DFT-LDA gives SrCaCd2 (space group Fm-3m, #225) a wavenumber of the lowest-lying optical phonon at the Brillouin zone centre (negative if imaginary) of 61.32 1/cm. r2SCAN meta-GGA gives Cu7Si (space group Fm-3m, #225) ([110] axis strained uniaxially by -1%) a wavenumber of the lowest-lying optical phonon at the Brillouin zone centre (negative if imaginary) of 84.90 1/cm. DFT (PBEsol) gives Al3GaC2O2 (space group Fmm2, #42) ([010] axis strained uniaxially by +0.8%) a wavenumber of the lowest-lying optical phonon at the Brillouin zone centre (negative if imaginary) of 166.0 1/cm. DFT (PBEsol) gives YSc3Ag4 (space group P4/mmm, #123) a wavenumber of the lowest-lying optical phonon at the Brillouin zone centre (negative if imaginary) of 20.77 1/cm. DFT (PBEsol) gives Mo3Cr (space group Immm) (+1% biaxial strain in the (001) plane) a wavenumber of the lowest-lying optical phonon at the Brillouin zone centre (negative if imaginary) of 139.5 1/cm. DFT (PBEsol) gives Ti2Ru3PtAl2 (space group P4/mmm, #123) a wavenumber of the lowest-lying optical phonon at the Brillouin zone centre (negative if imaginary) of 76.23 1/cm, a ρph(300 K) in the ab plane of 16.53 μΩ-cm, a ρph(300 K) along c of 51.06 μΩ-cm, a λ of 0.209 and an electron mean free path (EMFP) at room temperature of 15.81 nm. DFT (PBEsol) gives Ti2NiAl3 (space group P3m1, #156) (with the lattice vectors of Ti2AgAl3) a wavenumber of the lowest-lying optical phonon at the Brillouin zone centre (negative if imaginary) of 44.69 1/cm. HISS predicts that FeP2 (space group I4/mcm) has a wavenumber of the lowest-lying optical phonon at the Brillouin zone centre (negative if imaginary) of 136.9 1/cm.